First-principles data

- MgMn$_{2}$Cr$_{2}$Se$_{6}$ (space group R$\bar{3}$, no. 148): r²SCAN V/N 20.4 Å^3/atom
- Fe$_{3}$TiO$_{6}$ (space group P$\bar{1}$, no. 2): r2SCAN+U highest magnetic moment on any atom 3.94 μ_B, spontaneous magnetization 0.00 T, magnetic energy difference ΔE = E$_{other}$ − E$_{FM}$ (lowest-energy other order) -116 meV per magnetic atom
- Sr$_{3}$InGeI$_{5}$ (space group P3m1, no. 156): optB86b-vdW ΔE$_{f}$ -1.32 eV per atom
- Cu$_{2}$SnBr$_{6}$ (space group R$\bar{3}$, no. 148): vdW-DF3-opt2 V/N 27.0 Å^3/atom